First-principles data

formula; symmetry; case; method; remark; result
Ni3Mg2O8; C2/m; N-on-O substitution (NO) (next to 1 Mg and 2 Ni), on 1 of 16 sublattice sites; r2SCAN; -; "net spin moment of the cell 1 μB; largest spin moment on one atom 0.755 μB"
GaIn2Se3; C2/m; Hg-on-In substitution (HgIn) (next to 1 In and 3 Se), on 1 of 12 sublattice sites; HSE06+D3(BJ); doubtful: it includes the strain energy of another functional's geometry; substitution energy 1.64 eV
(10-10) IrZrAs surface; P-62m; 17.0-Å-thick slab; r2SCAN; doubtful: it includes the strain energy of another functional's geometry; surface energy 1.71 J/m²
stannite Cu2ZnSiTe4; I-42m; As substituting for Zn, 1 in 4; HSE06; -; theoretical gap between filled and empty levels 0.000 eV
(001) Ir2Nb surface; I4_1/amd; 12.0-Å-thick slab; N12; -; theoretical band gap 0.00 eV
(010) AlIn2Sb3 surface; Imm2; 6.8-Å-thick slab; PBEsol; -; surface energy 0.49 J/m²
TiCuAl2; P4/mmm; -; PBEsol; doubtful: the average over energy may be far from the value at the Fermi level itself, and can even change the other way; density of states within about 0.4 eV of the Fermi level 0.488 states/eV per atom
MnNiCu2; P4/mmm; neutral Cu vacancy, 32-atom cell, from the pure elements; PBEsol; -; formation energy 1.41 eV